DFT results

We ran PBEsol on a scandium-for-indium substitution (Sc$_{In}$) in fluorite-type PtIn$_2$ (site fraction 1/16) and found that its DOS within ~0.4 eV of E$_F$ is 0.437 states/eV per atom. We ran PET-OMat-S (machine-learned potential) on rhombohedral HfZr$_2$NbN$_4$ in R$\bar{3}$m and found that its elastic tensor component C$_{44}$ is 170.4 GPa, its Poisson's ratio (Voigt–Reuss–Hill average) is 0.286, its longitudinal sound velocity v$_l$ (polycrystalline) is 6.816 km s⁻¹, its polycrystalline shear wave velocity is 3.731 km s⁻¹ and its θ$_D$ from the mean sound velocity is 545.2 K. When neutral iridium on the aluminum site (Ir$_{Al}$) in hexagonal TaIrAl in P$\bar{6}$2m (27 atoms per supercell) is calculated with rev-vdW-DF2, the DOS within ~0.4 eV of E$_F$ is 0.442 states/eV per atom. We ran r2SCAN on a tin-for-germanium substitution (Sn$_{Ge}$) in orthorhombic Ag$_2$CdGeS$_4$ in Pna2$_1$ (site fraction 1/4) and found that its substitution energy is -0.05 eV. We ran r2SCAN on a neutral Sc vacancy (site 1 of 6) in MgSc3N in P1 (30-atom cell) and found that its DOS within ~0.4 eV of E$_F$ is 0.885 states/eV per atom. When orthorhombic Ti$_2$VO$_6$ (100) in Pnnm (t$_{film}$ = 4.7 Å) is calculated with PBEsol, the DOS within ~0.2 eV of E$_F$ is 0.537 states/eV per atom, the spin polarization ratio near the Fermi energy is 76.70 % and the highest spin magnetic moment among all atomic sites is 0.482 μ_B. When Pd substituting for Pt (site 2 of 4) in Hf2Pt9Zn in P4/mmm (1 in 18) is calculated with PBEsol, the substitution energy is 0.20 eV. We ran r2SCAN on a mercury-for-zinc substitution (Hg$_{Zn}$) (site 1 of 3) in tetragonal Sr$_2$PdAg$_3$Zn$_4$ in P$\bar{4}$m2 (12.5% Hg doping) and found that its unit-cell edge length a is 4.497 Å, its lattice parameter c is 10.67 Å and its ΔV/V (per-atom volumes) is 1.789 %. We ran SCAN on trigonal InAl$_3$As$_2$Sb$_2$ (11$\bar{2}$0) in P3m1 (t$_{film}$ = 10.6 Å) and found that its ionization potential is 4.95 eV. When Ti2Nb2CN3 in P4mm is calculated with PET-OMat-S (machine-learned potential), the shear modulus (VRH average) is 145.1 GPa, the Hill-averaged Young's modulus is 370.0 GPa, the elastic tensor component C$_{11}$ is 457.1 GPa, the elastic tensor component C$_{12}$ is 226.0 GPa, the elastic tensor component C$_{13}$ is 140.7 GPa and the elastic tensor component C$_{33}$ is 543.0 GPa. We ran LDA on neutral gallium on the arsenic site (Ga$_{As}$) (site 4 of 4) in monoclinic Ga$_3$B$_5$N$_4$As$_4$ in Cm (32-atom supercell, referenced to the pure elements) (remark: doubtful: it includes the strain energy of another functional's geometry) and found that its ΔE$_f$ is -0.21 eV. We ran HSE06 on monoclinic LiMnF$_4$ (010) in P2$_1$/c (t$_{film}$ = 7.0 Å) and found that its ionization potential is 9.30 eV.